According to HSE, FeNi12Ag3 (P4/mmm) has a calculated bandgap of 0.00 eV.
According to HSE, AlIn2YN4 (I4/mmm, no. 139) has a calculated bandgap of 1.22 eV.
At the GGA-PBEsol level, PbZrN2 (R-3m) shows a calculated bandgap of 0.15 eV.
At the PBEsol+DMFT level, RuScRb2O6 (Fm-3m, no. 225) shows a calculated bandgap of 0.00 eV.
At the LDA level, K2LiScBr6 (I4/m) (+1.5% biaxial strain in the (001) plane) shows a calculated bandgap of 2.97 eV.
At the rVV10 level, AlCr2TiC2 (P63/mmc, no. 194) (+2% [0001] uniaxial strain) shows a calculated bandgap of 0.00 eV.
According to rVV10, C2P2Te3 (Pnma) has a calculated bandgap of 0.23 eV.
According to HSE, Y2MgSe4 (Aem2, no. 39) has a calculated bandgap of 2.99 eV.
At the HISS level, Hf3PdO (Cmcm) shows a calculated bandgap of 0.00 eV.
At the rev-vdW-DF2 level, ordered Cd0.5Hg0.5S0.25Te0.75 (P3m1, no. 156) shows a calculated bandgap of 0.00 eV.
At the TASK level, NbSBr2 (C2, no. 5) shows a calculated bandgap of 1.27 eV.
At the HSE06+D3(BJ) level, C7H7NO3S (P-1, no. 2) (P = 4 GPa) shows a calculated bandgap of 2.66 eV.
According to revTPSS, HgZn5S5Se (P3m1) (-2.4% uniaxial strain along [0001]) has a calculated bandgap of 1.24 eV.
In the lab, Si0.5Ge0.5 (alloy, amorphous) shows an optical gap of 1.45 eV (film, hydrogenated a-Si,Ge:H, about 50 at.% Ge, glow discharge, Tauc plot). At the LDA level, zinc-blende Si0.5Ge0.5 (F-43m, no. 216) (-1% [001] uniaxial strain) shows a calculated bandgap of 0.30 eV.
According to DD-RSH-CAM, PbCs2Cl5Br (I4mm, no. 107) has a calculated bandgap of 3.49 eV.
At the HSE level, PbSi6C3Ge4 (R3m) shows a calculated bandgap of 0.00 eV.
According to LDA, ZnLiNaO2 (P3m1, no. 156) has a calculated bandgap of 1.84 eV.
Experimentally, IrSr2O4 (I41/acd) has a band gap of 0.62 eV (charge gap). According to LDA, IrSr2O4 (I4/mmm, no. 139) has a calculated bandgap of 0.00 eV.
According to HSE, NiNa3O2 (P42/mnm, no. 136) (alternating spin-up and spin-down (001) planes) (remark: doubtful) has a calculated bandgap of 3.04 eV.
According to r²SCAN, Mn2CoPt2Pd3 (Amm2) (at 20 GPa) has a calculated bandgap of 0.00 eV.
According to GW (G₀W₀@r²SCAN), AuK4I2Cl (P2/m, no. 10) has a calculated bandgap of 5.47 eV.
At the OFR2 level, Au4In3Sb3 (P3m1) (-1% biaxial strain in the (0001) plane) shows a calculated bandgap of 0.00 eV.
According to HSE, NbVO5 (P4/nmm) (+2% uniaxial strain along [001], other dimensions held) has a calculated bandgap of 3.06 eV.
At the GGA-PBEsol level, Ir6MnTa (P4/mmm, no. 123) shows a calculated bandgap of 0.00 eV.
According to LDA (VWN), SnZnTi (P63/mmc, no. 194) (with the lattice vectors of TiZnAl) has a calculated bandgap of 0.00 eV.
In experiments on unstrained SrTa2O6 (phase not stated), the band gap is 4.4 eV (powder). At the GGA-PBEsol level, SrTa2O6 (C2/m) (+1.5% biaxial strain in the (100) plane) shows a calculated bandgap of 3.99 eV.
According to OFR2, PbIn6Sr2 (P-3m1, no. 164) has a calculated bandgap of 0.00 eV.
According to r²SCAN, TaLaSbO6 (P312, no. 149) has a calculated bandgap of 0.00 eV.
At the HSE level, Ni3Pd3Co4 (P3m1, no. 156) (uniaxial [11-20] strain of +2%, laterally clamped) shows a calculated bandgap of 0.00 eV.
At the HISS level, Al4CuScGe2 (R-3m, no. 166) (+1.2% shear deformation between [0001] and [11-20]) shows a calculated bandgap of 0.00 eV.
At the HISS level, Pb3Sc2Ge (Pm, no. 6) shows a calculated bandgap of 0.00 eV.
When GaLiTe2 (I-42d) is measured, the band gap is 2.31 eV (chalcopyrite). According to HSE06@PBE, chalcopyrite GaLiTe2 has a calculated bandgap of 2.39 eV.